Simulation summary

We ran HSE on the Nb-vacancy pair (Nb_{Hf}–V_{O}) in baddeleyite-type hafnia (defect charge 0, S = 1/2, O position (4 × Hf, d_avg = 2.20 Å), ~C1 point symmetry) and found that its summed spin population Σρ(Hf) is 0.01 electrons, its summed spin population Σρ(Nb) is 0.81 electrons and its summed spin population Σρ(O) is 0.18 electrons.